* intermetallic LaPdIn2 (space group No. 63), relaxed using the r2SCAN functional, a the shortest axis and b the longest: PBEsol + Boltzmann transport with a constant mean free path (remark: the same calculation in r2SCAN missed its lab check; a component's sign depends on the scattering that is assumed) ordinary weak-field Hall coefficient at 295 K (negative if electron-like) (field along a) 0.472 ×10⁻¹⁰ m³/C, ordinary weak-field Hall coefficient at 295 K (negative if electron-like) (field along b) 3.52 ×10⁻¹⁰ m³/C, ordinary weak-field Hall coefficient at 295 K (negative if electron-like) (field along c) -0.340 ×10⁻¹⁰ m³/C, ordinary weak-field Hall coefficient at 295 K (negative if electron-like) (averaged over directions) 1.22 ×10⁻¹⁰ m³/C
* intermetallic LaGaBi2 (space group No. 191), cell and coordinates from the r²SCAN meta-GGA: PBEsol + Boltzmann transport with a constant relaxation time (remark: the same calculation in r2SCAN missed its lab check on Hall coefficients for a constant mean free path; without dispersion, so weakly bound layers or chains may lie too far apart; a component's sign depends on the scattering that is assumed; so anisotropic that a polycrystal's value can lie far from the mean) ordinary weak-field Hall coefficient at 295 K (negative if electron-like) (field along a) -10.1 ×10⁻¹⁰ m³/C, ordinary weak-field Hall coefficient at 295 K (negative if electron-like) (field along c) 21.0 ×10⁻¹⁰ m³/C, ordinary weak-field Hall coefficient at 295 K (negative if electron-like) (averaged over directions) 0.268 ×10⁻¹⁰ m³/C
* ScAuSi (scandium gold silicide) (space group No. 187), cell and coordinates from the r²SCAN meta-GGA: r2SCAN + spin-orbit coupling + Boltzmann transport with a constant relaxation time (remark: the same calculation in r2SCAN missed its lab check on Hall coefficients for a constant mean free path; a component's sign depends on the scattering that is assumed) ordinary weak-field Hall coefficient at 295 K (negative if electron-like) (field along a) 68.7 ×10⁻¹⁰ m³/C, ordinary weak-field Hall coefficient at 295 K (negative if electron-like) (field along c) 164 ×10⁻¹⁰ m³/C, ordinary weak-field Hall coefficient at 295 K (negative if electron-like) (averaged over directions) 101 ×10⁻¹⁰ m³/C
* YNiSi3 (yttrium nickel silicide) (space group No. 65), relaxed using the r2SCAN functional, a the shortest axis and b the longest: HSE06 + Boltzmann transport with a constant relaxation time (remark: the same calculation in r2SCAN missed its lab check on Hall coefficients for a constant mean free path; a component's sign depends on the scattering that is assumed; so anisotropic that a polycrystal's value can lie far from the mean) ordinary weak-field Hall coefficient at 295 K (negative if electron-like) (field along a) 1.35 ×10⁻¹⁰ m³/C, ordinary weak-field Hall coefficient at 295 K (negative if electron-like) (field along b) 2.70 ×10⁻¹⁰ m³/C, ordinary weak-field Hall coefficient at 295 K (negative if electron-like) (field along c) -0.027 ×10⁻¹⁰ m³/C, ordinary weak-field Hall coefficient at 295 K (negative if electron-like) (averaged over directions) 1.34 ×10⁻¹⁰ m³/C
* Fe3Al2Si4 (iron aluminum silicide) (space group No. 63), relaxed using the r2SCAN functional, a the shortest axis and b the longest: LAK + Boltzmann transport with a constant relaxation time (remark: the same calculation in r2SCAN missed its lab check on Hall coefficients for a constant mean free path; so anisotropic that a polycrystal's value can lie far from the mean; numerically unsure, as it hardly conducts in one direction) ordinary weak-field Hall coefficient at 295 K (negative if electron-like) (field along a) 46.9 ×10⁻¹⁰ m³/C, ordinary weak-field Hall coefficient at 295 K (negative if electron-like) (field along b) 5.29 ×10⁻¹⁰ m³/C, ordinary weak-field Hall coefficient at 295 K (negative if electron-like) (field along c) 5.79 ×10⁻¹⁰ m³/C, ordinary weak-field Hall coefficient at 295 K (negative if electron-like) (averaged over directions) 19.3 ×10⁻¹⁰ m³/C
* BaTaSe3 (barium tantalum selenide) (space group No. 194), cell and coordinates from the r²SCAN meta-GGA: HSE06 + Boltzmann transport with a constant mean free path (remark: the same calculation in r2SCAN missed its lab check; without dispersion, so weakly bound layers or chains may lie too far apart; so anisotropic that a polycrystal's value can lie far from the mean) ordinary weak-field Hall coefficient at 295 K (negative if electron-like) (field along a) -10.2 ×10⁻¹⁰ m³/C, ordinary weak-field Hall coefficient at 295 K (negative if electron-like) (field along c) -104 ×10⁻¹⁰ m³/C, ordinary weak-field Hall coefficient at 295 K (negative if electron-like) (averaged over directions) -41.4 ×10⁻¹⁰ m³/C
* BaMo3Se3 (barium molybdenum selenide) (space group No. 176), cell and coordinates from the r²SCAN meta-GGA: r2SCAN + Boltzmann transport with a constant relaxation time (remark: this method missed its lab check on Hall coefficients for a constant mean free path; the mean Hall coefficient's sign depends on the scattering that is assumed; may not be converged; so anisotropic that a polycrystal's value can lie far from the mean) ordinary weak-field Hall coefficient at 295 K (negative if electron-like) (field along a) -2.18 ×10⁻¹⁰ m³/C, ordinary weak-field Hall coefficient at 295 K (negative if electron-like) (field along c) 49.0 ×10⁻¹⁰ m³/C, ordinary weak-field Hall coefficient at 295 K (negative if electron-like) (averaged over directions) 14.9 ×10⁻¹⁰ m³/C
* pyrite-type RhSe2, cell and coordinates from the r²SCAN meta-GGA: HSE06 + Boltzmann transport with a constant mean free path (remark: the same calculation in r2SCAN missed its lab check) ordinary weak-field Hall coefficient at 295 K (negative if electron-like) -2.32 ×10⁻¹⁰ m³/C
* LaRuSi2 (space group P21/m), r2SCAN structure, axes b < a < c: r2SCAN + spin-orbit coupling + Boltzmann transport with a constant relaxation time (remark: the same calculation in r2SCAN missed its lab check on Hall coefficients for a constant mean free path; a component's sign depends on the scattering that is assumed) ordinary weak-field Hall coefficient at 295 K (negative if electron-like) (averaged over directions) 1.73 ×10⁻¹⁰ m³/C
* La2Al2I (lanthanum aluminum iodide) (space group No. 194), cell and coordinates from the r²SCAN meta-GGA: r2SCAN + spin-orbit coupling + Boltzmann transport with a constant mean free path (remark: the same calculation in r2SCAN missed its lab check; without dispersion, so weakly bound layers or chains may lie too far apart; the mean Hall coefficient's sign depends on the scattering that is assumed; so anisotropic that a polycrystal's value can lie far from the mean) ordinary weak-field Hall coefficient at 295 K (negative if electron-like) (field along a) 1.99 ×10⁻¹⁰ m³/C, ordinary weak-field Hall coefficient at 295 K (negative if electron-like) (field along c) -3.38 ×10⁻¹⁰ m³/C, ordinary weak-field Hall coefficient at 295 K (negative if electron-like) (averaged over directions) 0.199 ×10⁻¹⁰ m³/C
* La3TiSb5 (lanthanum titanium antimonide) (space group No. 193), cell and coordinates from the r²SCAN meta-GGA: r2SCAN + Boltzmann transport with a constant mean free path (remark: this method missed its lab check; without dispersion, so weakly bound layers or chains may lie too far apart; the mean Hall coefficient's sign depends on the scattering that is assumed; so anisotropic that a polycrystal's value can lie far from the mean) ordinary weak-field Hall coefficient at 295 K (negative if electron-like) (field along a) 7.58 ×10⁻¹⁰ m³/C, ordinary weak-field Hall coefficient at 295 K (negative if electron-like) (field along c) -16.9 ×10⁻¹⁰ m³/C, ordinary weak-field Hall coefficient at 295 K (negative if electron-like) (averaged over directions) -0.587 ×10⁻¹⁰ m³/C
* HfAuGa (space group P-6m2), r2SCAN structure: PBEsol + Boltzmann transport with a constant relaxation time (remark: the same calculation in r2SCAN missed its lab check on Hall coefficients for a constant mean free path; the mean Hall coefficient's sign depends on the scattering that is assumed) ordinary weak-field Hall coefficient at 295 K (negative if electron-like) (field along a) 12.7 ×10⁻¹⁰ m³/C, ordinary weak-field Hall coefficient at 295 K (negative if electron-like) (field along c) 33.9 ×10⁻¹⁰ m³/C, ordinary weak-field Hall coefficient at 295 K (negative if electron-like) (averaged over directions) 19.7 ×10⁻¹⁰ m³/C
* intermetallic YPdZn (space group No. 189), cell and coordinates from the r²SCAN meta-GGA: r2SCAN + Boltzmann transport with a constant mean free path (remark: this method missed its lab check; a component's sign depends on the scattering that is assumed; so anisotropic that a polycrystal's value can lie far from the mean) ordinary weak-field Hall coefficient at 295 K (negative if electron-like) (field along a) -2.00 ×10⁻¹⁰ m³/C, ordinary weak-field Hall coefficient at 295 K (negative if electron-like) (field along c) 0.269 ×10⁻¹⁰ m³/C, ordinary weak-field Hall coefficient at 295 K (negative if electron-like) (averaged over directions) -1.25 ×10⁻¹⁰ m³/C
* intermetallic Na2HgPb (space group No. 63), r2SCAN-optimized geometry, lattice parameters a > b > c: r2SCAN + spin-orbit coupling + Boltzmann transport with a constant mean free path (remark: the same calculation in r2SCAN missed its lab check; a component's sign depends on the scattering that is assumed; so anisotropic that a polycrystal's value can lie far from the mean) ordinary weak-field Hall coefficient at 295 K (negative if electron-like) (field along a) 21.5 ×10⁻¹⁰ m³/C, ordinary weak-field Hall coefficient at 295 K (negative if electron-like) (field along b) 45.3 ×10⁻¹⁰ m³/C, ordinary weak-field Hall coefficient at 295 K (negative if electron-like) (field along c) 124 ×10⁻¹⁰ m³/C, ordinary weak-field Hall coefficient at 295 K (negative if electron-like) (averaged over directions) 63.7 ×10⁻¹⁰ m³/C
* intermetallic Pt3Ga7 (space group No. 229), cell and coordinates from the r²SCAN meta-GGA: HSE06 + Boltzmann transport with a constant mean free path (remark: the same calculation in r2SCAN missed its lab check; the mean Hall coefficient's sign depends on the scattering that is assumed) ordinary weak-field Hall coefficient at 295 K (negative if electron-like) 2.62 ×10⁻¹⁰ m³/C
* Ti2InN MAX phase, cell and coordinates from the r²SCAN meta-GGA: HSE06 + Boltzmann transport with a constant relaxation time (remark: the same calculation in r2SCAN missed its lab check on Hall coefficients for a constant mean free path) ordinary weak-field Hall coefficient at 295 K (negative if electron-like) (field along a) -8.32 ×10⁻¹⁰ m³/C, ordinary weak-field Hall coefficient at 295 K (negative if electron-like) (field along c) -7.35 ×10⁻¹⁰ m³/C, ordinary weak-field Hall coefficient at 295 K (negative if electron-like) (averaged over directions) -8.00 ×10⁻¹⁰ m³/C
* shandite-type Ni3Sn2S2 (space group No. 166), cell and coordinates from the r²SCAN meta-GGA: HSE06 + Boltzmann transport with a constant relaxation time (remark: the same calculation in r2SCAN missed its lab check on Hall coefficients for a constant mean free path) ordinary weak-field Hall coefficient at 295 K (negative if electron-like) (field along a) -4.56 ×10⁻¹⁰ m³/C, ordinary weak-field Hall coefficient at 295 K (negative if electron-like) (field along c) -6.62 ×10⁻¹⁰ m³/C, ordinary weak-field Hall coefficient at 295 K (negative if electron-like) (averaged over directions) -5.25 ×10⁻¹⁰ m³/C
* intermetallic SrPtIn2 (space group No. 63), relaxed using the r2SCAN functional, a the shortest axis and b the longest: PBEsol + Boltzmann transport with a constant mean free path (remark: the same calculation in r2SCAN missed its lab check) ordinary weak-field Hall coefficient at 295 K (negative if electron-like) (field along a) -6.29 ×10⁻¹⁰ m³/C, ordinary weak-field Hall coefficient at 295 K (negative if electron-like) (field along b) 1.92 ×10⁻¹⁰ m³/C, ordinary weak-field Hall coefficient at 295 K (negative if electron-like) (field along c) -2.01 ×10⁻¹⁰ m³/C, ordinary weak-field Hall coefficient at 295 K (negative if electron-like) (averaged over directions) -2.13 ×10⁻¹⁰ m³/C
* LuB2C2 (space group No. 127), cell and coordinates from the r²SCAN meta-GGA: r2SCAN + Boltzmann transport with a constant mean free path (remark: this method missed its lab check) ordinary weak-field Hall coefficient at 295 K (negative if electron-like) (field along a) -3.35 ×10⁻¹⁰ m³/C, ordinary weak-field Hall coefficient at 295 K (negative if electron-like) (field along c) -1.51 ×10⁻¹⁰ m³/C, ordinary weak-field Hall coefficient at 295 K (negative if electron-like) (averaged over directions) -2.73 ×10⁻¹⁰ m³/C
* TaIrSi (tantalum iridium silicide) (space group No. 62), r2SCAN-relaxed structure, b < a < c: r2SCAN + Boltzmann transport with a constant relaxation time (remark: this method missed its lab check on Hall coefficients for a constant mean free path; a component's sign depends on the scattering that is assumed) ordinary weak-field Hall coefficient at 295 K (negative if electron-like) (field along a) -5.39 ×10⁻¹⁰ m³/C, ordinary weak-field Hall coefficient at 295 K (negative if electron-like) (field along b) -0.999 ×10⁻¹⁰ m³/C, ordinary weak-field Hall coefficient at 295 K (negative if electron-like) (field along c) -19.3 ×10⁻¹⁰ m³/C, ordinary weak-field Hall coefficient at 295 K (negative if electron-like) (averaged over directions) -8.57 ×10⁻¹⁰ m³/C
* Rh2As (rhodium arsenide) (space group No. 225), cell and coordinates from the r²SCAN meta-GGA: HSE06 + Boltzmann transport with a constant mean free path (remark: the same calculation in r2SCAN missed its lab check) ordinary weak-field Hall coefficient at 295 K (negative if electron-like) 2.74 ×10⁻¹⁰ m³/C
* Zr2PdH2 (space group I4/mmm), r2SCAN structure: r2SCAN + Boltzmann transport with a constant relaxation time (remark: this method missed its lab check on Hall coefficients for a constant mean free path) ordinary weak-field Hall coefficient at 295 K (negative if electron-like) (field along a) -0.888 ×10⁻¹⁰ m³/C, ordinary weak-field Hall coefficient at 295 K (negative if electron-like) (field along c) 0.423 ×10⁻¹⁰ m³/C, ordinary weak-field Hall coefficient at 295 K (negative if electron-like) (averaged over directions) -0.451 ×10⁻¹⁰ m³/C
* Zr5ZnSb3 (zirconium zinc antimonide) (space group No. 193), cell and coordinates from the r²SCAN meta-GGA: r2SCAN + spin-orbit coupling + Boltzmann transport with a constant relaxation time (remark: the same calculation in r2SCAN missed its lab check on Hall coefficients for a constant mean free path) ordinary weak-field Hall coefficient at 295 K (negative if electron-like) (field along a) 7.75 ×10⁻¹⁰ m³/C, ordinary weak-field Hall coefficient at 295 K (negative if electron-like) (field along c) -25.7 ×10⁻¹⁰ m³/C, ordinary weak-field Hall coefficient at 295 K (negative if electron-like) (averaged over directions) -3.41 ×10⁻¹⁰ m³/C
* hexagonal Ti5Si3, cell and coordinates from the r²SCAN meta-GGA: LAK + Boltzmann transport with a constant mean free path (remark: the same calculation in r2SCAN missed its lab check) ordinary weak-field Hall coefficient at 295 K (negative if electron-like) (field along a) 0.236 ×10⁻¹⁰ m³/C, ordinary weak-field Hall coefficient at 295 K (negative if electron-like) (field along c) 1.29 ×10⁻¹⁰ m³/C, ordinary weak-field Hall coefficient at 295 K (negative if electron-like) (averaged over directions) 0.588 ×10⁻¹⁰ m³/C